Calculated properties

## trigonal C2 Na2 Pd1 (P$\bar{3}$m1, No. 164), neutral antisite palladium on the sodium sublattice ($\mathrm{Pd_{Na}}$), biaxial ε$_{∥}$ = -2%, (0001) plane in the ordered lattice's basis, cell size 30 atoms, μ$_{i}$ at pure-element values
r2SCAN results
remark: doubtful: it includes the strain energy of another functional's geometry
formation energy: 2.45 eV

## tetragonal iridium oxide (IrO$_{2}$) (P4$_{2}$/mnm, No. 136), neutral nitrogen in an interstitial position ($\mathrm{N_{i}}$), oxygen-rich, 24 atoms/cell
RPBE results
remark: doubtful: it includes the strain energy of another functional's geometry
formation energy: 4.13 eV

## monoclinic Ge3 O8 Si1 (C2/m, No. 12), neutral germanium vacancy ($\mathrm{V_{Ge}}$) (site 1 of 2), 48-atom simulation cell, with respect to the elemental phases
r²SCAN+rVV10 results
remark: doubtful: it includes the strain energy of another functional's geometry
formation energy: 12.15 eV

## monoclinic Al1 As4 In4 P1 (Cm, No. 8), neutral aluminum self-interstitial ($\mathrm{Al_{i}}$), 30-atom simulation cell, with respect to the elemental phases
WC results
remark: doubtful: it includes the strain energy of another functional's geometry
formation energy: 2.41 eV

## tetragonal Mo3 W1 (P4/mmm, No. 123), neutral molybdenum vacancy ($\mathrm{V_{Mo}}$) (next to 4 Mo and 4 W), tungsten-rich, 32 atoms/cell
r2SCAN results
remark: doubtful: it includes the strain energy of another functional's geometry
formation energy: 3.09 eV

## monoclinic Pb5 S2 Se3 (C2/m, No. 12), neutral sulfur vacancy ($\mathrm{V_{S}}$), 30-atom simulation cell, with respect to the elemental phases
rSCAN results
remark: doubtful: it includes the strain energy of another functional's geometry
formation energy: 2.34 eV

## hexagonal Mg2 O8 Sn3 (P6$_{3}$mc, No. 186), neutral magnesium vacancy ($\mathrm{V_{Mg}}$) (4-fold site), 26-atom simulation cell, with respect to the elemental phases
r2SCAN results
formation energy: 9.10 eV

## trigonal C1 Ge3 Si2 (P3m1, No. 156), neutral antisite silicon on the carbon sublattice ($\mathrm{Si_{C}}$), 24-atom simulation cell, with respect to the elemental phases
LAK results
remark: doubtful: it includes the strain energy of another functional's geometry
formation energy: -2.12 eV

## AlGaP2 (P-4m2), neutral Ga-on-Al antisite, 32-atom cell, from the pure elements
r2SCAN results
remark: doubtful: it includes the strain energy of another functional's geometry
formation energy: 0.49 eV

## KBBF (KBe$_{2}$BO$_{3}$F$_{2}$) (R32, No. 155), neutral potassium vacancy ($\mathrm{V_{K}}$), 36-atom simulation cell, with respect to the elemental phases
PBE results
formation energy: 6.23 eV

## KScSTe (R3m), neutral Sc interstitial, 28-atom cell, from the pure elements
PET-OMat-S (machine-learned potential) results
formation energy: 1.96 eV

## cubic Al12 Mo1 (Im$\bar{3}$, No. 204), neutral aluminum self-interstitial ($\mathrm{Al_{i}}$), molybdenum-rich, 26 atoms/cell
PBE results
remark: doubtful
formation energy: 2.21 eV

## trigonal Al2 Ga3 In1 Sb6 (P3m1, No. 156), neutral antimony vacancy ($\mathrm{V_{Sb}}$) (next to 1 Al and 3 Ga), 36-atom simulation cell, with respect to the elemental phases
PBE results
remark: doubtful: it includes the strain energy of another functional's geometry
formation energy: 2.07 eV

## trigonal Cd1 Hg1 Te2 (P3m1, No. 156), neutral antisite mercury on the cadmium sublattice ($\mathrm{Hg_{Cd}}$), 36-atom simulation cell, with respect to the elemental phases
r2SCAN results
remark: doubtful: it includes the strain energy of another functional's geometry
formation energy: 0.76 eV

## rhombohedral silver bismuth sulfide (AgBiS$_{2}$) (R$\bar{3}$m, No. 166), neutral silver self-interstitial ($\mathrm{Ag_{i}}$), 28-atom simulation cell, with respect to the elemental phases
PBEsol results
formation energy: 1.85 eV

## hexagonal Al1 Ga1 In2 O6 (P$\bar{6}$m2, No. 187), neutral oxygen vacancy ($\mathrm{V_{O}}$) (next to 3 Ga), 30-atom simulation cell, with respect to the elemental phases
MACE-MPA-0 (machine-learned potential) results
formation energy: 4.62 eV

## spinel CoCr2O4 (Fd-3m), neutral Co vacancy, 28-atom cell, from the pure elements
PBEsol results
formation energy: -0.07 eV

## In3Al2As2Sb3 (Imm2), neutral In-on-Al antisite (next to 2 As and 2 Sb), 30-atom cell, from the pure elements
optB88-vdW results
remark: doubtful: it includes the strain energy of another functional's geometry
formation energy: 0.48 eV

## trigonal Ga2 In2 Se3 Te1 (P3m1, No. 156), neutral selenium vacancy ($\mathrm{V_{Se}}$) (site 2 of 3), 32-atom simulation cell, with respect to the elemental phases
optB86b-vdW results
remark: doubtful: it includes the strain energy of another functional's geometry
formation energy: 2.63 eV

## GeSi5N8 (Pm), neutral Ge-on-Si antisite (site 5 of 5), 28-atom cell, from the pure elements
WC results
remark: doubtful: it includes the strain energy of another functional's geometry
formation energy: 2.83 eV

## Se (P3121), neutral O interstitial, under -0.8% of biaxial strain in the (0001) plane, 27-atom cell, from the pure elements
PBE+D3(BJ) results
remark: doubtful: it includes the strain energy of another functional's geometry
formation energy: -0.03 eV

## rhombohedral scandium oxide (Sc$_{2}$O$_{3}$) (R$\bar{3}$c, No. 167), neutral oxygen vacancy ($\mathrm{V_{O}}$), oxygen-rich, 40 atoms/cell
MACE-MPA-0 (machine-learned potential) results
formation energy: 6.33 eV

## NiAs-type nickel(II) telluride (P6$_{3}$/mmc, No. 194), neutral boron in an interstitial position ($\mathrm{B_{i}}$), Te-rich chemical potentials, 32 atoms per supercell, biaxial ε$_{∥}$ = +0.5% in (0001)
r2SCAN results
formation energy: 2.89 eV

## orthorhombic Mo1 Te8 W3 (Pmm2, No. 25), neutral tungsten vacancy ($\mathrm{V_{W}}$) (site 2 of 3), 24-atom simulation cell, with respect to the elemental phases
rev-vdW-DF2 results
formation energy: 2.37 eV